Simulation summary

Within LDA (VWN), FePdPt₂ (space group Pmmm) is found to have a total magnetic moment per atom of 0.00 μ_B/atom.